| Formula | Symmetry | System | Functional | Remark | Result | lab value |
|---|---|---|---|---|---|---|
| B2 FeCo | Pm-3m | - | DFT-PBE | without LO-TO splitting | top zone-centre optical mode 240 1/cm | - |
| Cd3 Mg4 O7 | Imm2 | - | DFT-PBEsol | - | average volume per atom 13.6 Å³ per atom | - |
| Sn3S5Se | P3m1 | - | SevenNet-l3i5+D3(BJ) (machine-learned potential) | - | formation enthalpy -0.51 eV per atom | - |
| Ge2Sc2Te5 | P-3m1 | +2% biaxial strain in the (0001) plane | GW (G0W0 from PBE) | - | calculated energy gap 1.00 eV | - |
| Co1 Rh1 | R-3m | - | PET-OMat-S (machine-learned potential) | not the ground state | relative total energy (Cmmm phase taken as zero) -154.0 meV atom⁻¹ | - |
| Nb4 O1 P2 | P-6m2 | external pressure of 8 GPa | DFT-PBEsol | - | electronic DOS in a window of about ±0.2 eV centered on the Fermi energy 0.467 states/eV per atom | - |
| C5 Hf1 Nb4 | R-3m | - | MACE-MPA-0 (machine-learned potential) | without LO-TO splitting | top zone-centre optical mode 664 1/cm | - |
| Ga1 In3 Se2 Te2 | C2 | - | DFT-r2SCAN | - | cell parameter a 10.84 Å; length of lattice vector b 8.559 Å; unit-cell edge length c 6.731 Å; mass per unit volume 5.607 g/cc; average distance from each atom to its closest neighbor 2.712 Å; lattice parameter β (conventional cell) 128.3 deg | - |
| C3 Ta1 Ti1 V1 | I4mm | - | DFT-r2SCAN | - | electronic DOS in a window of about ±0.2 eV centered on the Fermi energy 0.424 states/eV per atom | - |
| cubic Cs2AgSbBr6 | - | (001) biaxial strain, ε = -1% | GLLB-SC | - | calculated energy gap 1.54 eV | unstrained Cs2AgSbBr6 (double perovskite, Fm-3m): band gap = 1.64 eV (indirect) |
| Au1 Bi1 Cu1 Sn1 | P3m1 | (11-20) biaxial strain, ε = +1% | SevenNet-l3i5 (machine-learned potential) | without LO-TO splitting | top zone-centre optical mode 144 1/cm | - |
| Ge1 Si1 Sn2 | P-4m2 | -1% strain applied along the [110] axis | DFT-PBE | - | average volume per atom 28.8 Å³ per atom | - |
| beta-Ti | - | - | DFT-PBEsol | - | electronic DOS in a window of about ±0.2 eV centered on the Fermi energy 2.159 states/eV per atom; average Fermi velocity 3.142 10⁵ m/s | - |
| F2 S2 Sr1 Zr1 | P4mm | - | DFT-PBEsol | - | mass per unit volume 4.886 g/cc; average distance from each atom to its closest neighbor 2.473 Å; cell parameter a 3.706 Å; unit-cell edge length c 6.951 Å; average Sr-site bond length (9 nearest neighbors) 2.753 Å | - |
| As1 Ga3 N1 P1 | P3m1 | - | RPBE | - | average volume per atom 19.6 Å³ per atom | - |
| Ga2 In1 Lu1 O6 | P-3m1 | - | MACE-MPA-0 (machine-learned potential) | - | bulk elastic modulus 167 GPa | - |
| Al2 As3 Ga2 Sb1 | P-4m2 | - | GFN1-xTB (tight binding) | - | average volume per atom 23.9 Å³ per atom | - |
| Ba3 Ge1 Se4 | P4/mmm | - | DFT (LDA) | - | hole conductivity effective mass (directional harmonic mean) 0.557 m_0 | - |
| Bi2 Ge2 Te5 | Cm | - | optB88-vdW | - | lowest zone-center optical phonon frequency (negative if imaginary) -56.95 1/cm | - |
| Hg6 Pb1 Se7 | R3m | - | MACE-MPA-0 (machine-learned potential) | without LO-TO splitting | top zone-centre optical mode 153 1/cm | - |
| Rb2AgInCl6 double perovskite | - | (001) biaxial strain, ε = -1% | DFT-r2SCAN | - | mass per unit volume 3.616 g/cc; average distance from each atom to its closest neighbor 2.755 Å; minimum distance from Rb to its nearest neighbors 3.644 Å; distance from Rb to its farthest first-shell neighbor 3.677 Å; strain component in the direction normal to (001) 0.813 % | - |
| As2 Ge1 S1 Te3 | R3m | - | rev-vdW-DF2 | - | mass per unit volume 5.879 g/cc; average distance from each atom to its closest neighbor 2.779 Å; cell parameter a 4.021 Å; unit-cell edge length c 38.56 Å; average As-site bond length (6 nearest neighbors) 2.862 Å | - |
| Al3 Ga1 O8 Zn2 | Cm | -1% strain applied along the [001] axis | vdW-DF-C09 | - | electron effective mass 0.29 m_0 | - |
| Cd1 Ge2 P4 Sn1 | Cm | - | PET-OMat-S (machine-learned potential) | - | formation enthalpy 0.18 eV per atom | - |